Computed values

Zr [P63/mmc], F trapped at a vacancy, F next to 5 Zr, including the vacancy's formation, F taken from HF with release of H2
functional: r2SCAN+rVV10 on rescaled r2SCAN geometries
remark: not checked against measurements
E_sol (no ZPE): 0.32 eV
E_sol incl. r2SCAN ZPE: 0.25 eV

indium monophosphide [#216], In_P substitutional defect at a 30° Shockley partial with P core, Burgers vector 1/6⟨112⟩, line along ⟨110⟩, glide plane (111), core structure: glide set, with its core atoms paired along the line, one defect per 16.7 Å of line
functional: r2SCAN
dNN(In) at the dislocation core, q = 0: 2.57 Å
Löwdin charge on In at the dislocation core in charge state 0: 0.00 e
core-centre distance of the minimum-energy site, charge 0: 0.8 Å
excess Voronoi volume of its most stable site in the clean dislocation core, for charge state 0: -3.5 %

hydroxylated α-cristobalite SiO2(101) (single silanols, 4.9 OH/nm²), band of the umbrella of CH3 bonded to Si (3 modes per cell) at the reacting site before the step O-SiMe3* + MgCp2 → O-Mg(C5H5)* + Si(C5H5)Me3 (earlier: SiMe3(NMe2) binds at O-H and loses NMe2 as HNMe2), 1.6 nm² cell
functional: r2SCAN+rVV10
remark: such values missed their lab check in r2SCAN+rVV10
position of the band's lowest-lying mode in the harmonic approximation: 1268 cm⁻¹
ω_harm (highest mode of the band): 1279 cm⁻¹

single aluminum atom on the (100) face of gold
functional: RPBE
remark: the same calculation in r2SCAN+rVV10 missed its lab check on barriers
lowest hopping diffusion barrier: 0.835 eV
energy barrier for the exchange mechanism with a surface atom: 0.007 eV

Mg substituting for Cu at the (211) twin boundary in θ-CuAl2, 1.36 solute atoms per nm²
functional: RPBE
remark: not checked against measurements; may include another fault beside the boundary; a lower, rearranged form isn't counted
segregation energy from the same sort of site in bulk CuAl2 (negative if bound) at the most stable site: -0.59 eV

Al(C2H5)3 adsorbed on Al/Sc-terminated Al3Sc(111) precovered with 2.5 (Cp) per nm², 2.03 nm² cell
functional: rev-vdW-DF2
remark: the surface itself rearranges
total net Bader charge summed over the adsorbate atoms: -0.40 e
ΔWF on adsorption: 0.15 eV
highest adsorbate normal-mode frequency (harmonic approximation): 3016 cm⁻¹

In-Ga-O in the amorphous phase (In:Ga at. ratio 2:1), Ga atom (neighbours O at 1.81, 1.82 and 1.89 Å; H at 1.65 Å; nearest metal In at 3.30 Å; 1.65 Å from the defect) at an O vacancy holding two H (charge 0; as two H on metals; the missing O was bonded to 2 In and 1 Ga; nearest metals Ga at 1.9 Å, In at 2.0 Å, In at 2.1 Å, In at 3.4 Å and In at 3.8 Å)
functional: HSE06 on r2SCAN geometries
remark: such values missed their lab check; a learned potential made the glass; the structure isn't a minimum in HSE06; includes a lasting rearrangement of the glass
gallium-71 quadrupolar coupling C_Q: 14.6 MHz
ηQ: 0.67

Ga-Zn-O in the amorphous phase (Ga:Zn at. ratio 1:2), O atom (bonded to 2 Ga and 1 Zn; 2.75 Å from the defect) at an O vacancy holding one H (charge -1; as H on metal; the missing O was bonded to 1 Ga and 3 Zn; nearest metals Zn at 1.8 Å, Zn at 1.9 Å, Zn at 1.9 Å, Ga at 2.3 Å and Zn at 3.2 Å)
functional: HSE06 on r2SCAN geometries
remark: such values missed their lab check; a learned potential made the glass; metals trap two of the electrons, and in HSE06 such forms are almost never as stable as charge +1
C_Q(¹⁷O): 5.57 MHz

O–O-preserving pathway for Ge–N cleavage by H2O2(aq) in a GeF3-NH2 cluster representing the oxidized surface of germanium nitride, 3 further explicit waters, etchant at 1 mol/L, associative path
functional: LC-ωPBE-D3(BJ)/SMD//B3LYP-D4
remark: this method missed its lab check; in ωB97M-V/SMD it lies below a neighboring minimum, so is no barrier from that side
free energy of the H-transfer transition state TS3 relative to the isolated reactants at 25 °C: -1.0 kJ/mol

HCOOH* → CHOH* + O* step on rhodium(111) carrying 2.5 preadsorbed N,N'-dimethylacetamidinate (Me-amd) ligands per nm², 1.57 nm² cell, Me-amd: N,N'-dimethylacetamidinate
functional: harmonic transition-state theory on RPBE//rev-vdW-DF2
remark: the barrier may be too high, as the path starts above the reactants' lowest state; any barrier to entering the layer is left out
log₁₀ of the reaction probability per gas-surface collision at 300 °C, without blocking by the layer: -17.0

hexagonal lanthanum sesquioxide [#164], Zr_La-V_O, charge +2, spin 1/2, on the O site with 4 La at a mean 2.39 Å, about C3v symmetry, nucleus: La with 7 O at 2.35 to 2.79 Å, 3.72 Å from the atom with the most spin
functional: PBEsol on HSE06 geometries
atomic spin population (Voronoi partitioning): 0.036 electrons

In-Zn-O in the amorphous phase (In:Zn at. ratio 1:3), Zn atom (with a share of the trapped electrons; neighbours O at 1.90 and 2.05 Å; nearest metal Zn at 2.45 Å; 1.75 Å from the defect) at an O vacancy (charge 0; the missing O was bonded to 1 In and 3 Zn; nearest metals Zn at 1.8 Å, Zn at 1.9 Å, In at 2.2 Å, Zn at 2.8 Å and Zn at 3.4 Å)
functional: LAK on r2SCAN geometries
remark: such values missed their lab check; a learned potential made the glass
C_Q(⁶⁷Zn): 40.7 MHz
ηQ: 0.70

transition state for diffusion of S into the Al-terminated γ-TiAl(110) surface, indices of the four-atom cell, 1.5 S atoms/nm², between its most stable site on the surface and that up to 2.15 Å deep
functional: rev-vdW-DF2
remark: the saddle leads to a state with a displaced host atom
Δz of S from the topmost clean-surface atoms (positive outward): -0.60 Å
closest sulfur–titanium contact distance: 2.22 Å
closest sulfur–aluminum contact distance: 2.46 Å
AIM atomic charge q_S: -1.52 e

reaction Ru(cymene)(tmm)* → Ru(tmm)* + cymene* on Ru(0001) precovered with 7.5 NH per nm², 1.59 nm² cell, cymene: p-cymene, tmm: trimethylenemethane
functional: r2SCAN+rVV10//rev-vdW-DF2
remark: the same calculation in rev-vdW-DF2 missed its lab check on clean surfaces' barriers; the layer has a lower arrangement that the search missed; the path may rise further; only an estimate, as no saddle converged
Ea from the adsorbed reactant: 0.76 eV
ETS relative to the gas-phase reactant: -0.42 eV

low-density amorphous structure of InGaZnO4 at 5.24 grams per cubic centimetre, In atom (neighbours O at 2.05, 2.09 and 2.14 Å; nearest metal Zn at 3.03 Å; 3.3 Å from the defect) with the most spin in its sphere at an O vacancy holding one H (charge 0; as H on metal; the missing O was bonded to 2 In and 2 Zn; nearest metals Zn at 1.8 Å, Zn at 2.0 Å, Ga at 3.3 Å, In at 3.3 Å and In at 3.4 Å)
functional: HSE06 on r2SCAN geometries
remark: a learned potential made the glass; it may ionize in a larger cell; this form is never the stable one in HSE06
atomic s spin population ρs in the PAW sphere: 0.193 electrons
np↑ − np↓ within the atomic PAW sphere: 0.064 electrons
d spin density integrated over the atom's PAW sphere: 0.011 electrons

gas-phase abstraction Pt(MeCp)(CH3)3 + Br → Pt(cyclo[C(CH2)CHCHCHCH])(CH3)3 + HBr
functional: ωB97X-D3(BJ)
entropy change of the reaction at 298 K and 1 bar: 25.3 J/(mol K)
ΔZPE of reaction: -19.4 kJ/mol

the reactant complex of the gas-phase oxygen transfer Ir(Me-amd)(CO) + N2O → IrO(Me-amd)(CO) + N2, singlet; Me-amd: N,N'-dimethylacetamidinate
functional: PBE0-D3(BJ)//ωB97X-D3(BJ)
remark: not checked against measurements; strong spin-orbit coupling is left out
H_rel (298 K, separated reactants as zero): -132.6 kJ/mol

molybdenum monophosphide [#187], unsupported Ø 1.66 nm nanowire with [10-10] axial orientation, made, 84 atoms per repeat, as Mo42P42
functional: r2SCAN
remark: magnetic here, unlike the bulk, perhaps spuriously; functionals differ widely on its moments
max. site magnetic moment: 1.28 Bohr magnetons
min. on-site moment μ_min (negative if antiparallel to μ_max): -1.23 Bohr magnetons
Σμ_i over all atoms in the 84-atom cell: 2.04 Bohr magnetons

dimerized Si0.5Ge0.5(100)-(2×1) with all dimer atoms singly capped by hydrogen, etch step (*Ge)(*Si)GeF2 + HF(g) + H2O(g) → (*Ge)GeF3 + *SiH + H2O(g) (HF breaking the Ge-Si back bond, with H2O as the proton's relay; once the site has reacted with 1 HF), at the Ge that starts bonded to F at 1.75, F at 1.77, Si at 2.39 and Ge at 2.43 Å, whose 2.39 Å bond breaks, 1.22 nm² cell
functional: rev-vdW-DF2//r2SCAN+rVV10
remark: r2SCAN+rVV10 missed its lab check on barriers; a lower path may exist; one random arrangement of the alloy
activation barrier relative to the adsorbed reactants: 1.80 eV
relative TS energy (separated reactants = 0): 0.84 eV
backward activation energy Ea,b (adsorbed products as reference): 1.27 eV

Mo(110)/a-SiO2/Mo(110) MIM structure with 1.8 added oxygen atoms per nm², O atom (bonded to 2 Si at 1.65 Å with an angle of 123°; 2.9 Å from the defect's centre; 3.3 Å into the amorphous SiO2 from the electrode's outer plane) at C on O's site (1.4 Å outside the electrode's outer plane) in a stack
functional: r2SCAN ΔSCF
remark: atoms' shifts narrowly missed their lab check; one small model of the interface; the stack has a lower, rebuilt form; the shift's zero is unsure by a few tenths of an eV
shift in the oxygen 1s core-electron binding energy from its mean between 3 and 5.5 Å from the metal in defect-free amorphous SiO2: -0.77 eV

O vacancy near the interface of nitrided SiO2 on 4H-SiC(11-20), 2.6 Å into the amorphous SiO2 from interface 1, at a site bonded to 2 Si, Fermi level at the VBM of 4H-SiC, against O2 molecules
functional: r2SCAN
remark: one site in one model; a charge may be bound only by the small cell; not checked against measurements
formation energy for a defect charge of +1: 7.08 eV

(001)-oriented polar orthorhombic Hf0.5Zr0.5O2 (space group Pca2_1) between short-circuited titanium-terminated TiN(111) electrodes, 8 cation planes thick, ordered alloy, rock-salt TiN strained to fit the film, single domain, polarization counted from cubic fluorite, with Ga in place of all the outermost cations and 1/2 O removed for each outermost cation at its top interface, polarized toward the top interface, at the interface that the polarization points away from
functional: r2SCAN+rVV10
remark: not checked against measurements; an interface reacted
d(outermost film cations–first electrode plane): 2.80 Å
electrode rumpling (first atomic layer): 0.14 Å
net charge of the nearer electrode half by Bader partitioning, normalised to interface area: 6.24 e/nm²
mean Bader charge on the outermost oxygen atoms of the film: -1.40 e
Δz_max of the film's O beyond its outermost cations: 1.70 Å

Si2H6* + Br* → SiH3SiH2* + HBr* reaction on the tetragonal polymorph of MoSi2, (110) surface, Mo/Si-terminated
functional: rev-vdW-DF2
Si-H bond length in the transition state (breaking bond): 2.33 Å
H-Br separation at the saddle point for the nascent bond: 1.50 Å
rigid-slab imaginary frequency at the first-order saddle point, given as a positive number: 161 cm⁻¹
net Bader charge on the adsorbate in the activated complex: -0.52 e
zero-point vibrational energy correction to the forward reaction barrier: -0.08 eV

EtSH adsorbed on GaN(10-10), with one OH on each top Ga and one H on each top N, coverage 1.01 per nm², intact
functional: r2SCAN+rVV10
remark: not checked against measurements
E_slab+ads − E_slab − E_ads,free: -0.54 eV